{"compound": "ZrTiNb₂N₄", "space_group": "#160", "system": "+2% biaxial strain in the (0001) plane, other dimensions held", "method": "optB86b-vdW", "density of states within about 0.2 eV of the Fermi level [states/eV per atom]": 0.421}
{"compound": "Ti₄VCN₄", "space_group": "#71", "system": "+1.6% biaxial strain in the (001) plane, other dimensions held", "method": "DFT-PBEsol", "density of states within about 0.2 eV of the Fermi level [states/eV per atom]": 0.481, "energy relative to the unstrained cell [meV/atom]": 10.34, "mean in-plane stress, positive in tension [GPa]": 10.96}